Computed values

compound, symmetry, system, theory, density of states within about 0.4 eV of the Fermi energy [states/eV per atom]
AlPd5Sc2, #55, "La dopant on a Sc site, 1 out of 8", MS1, 0.470
Heusler AlAu2Sc, -, "Ga dopant on an Al site, 1 out of 8", HSE06, 0.338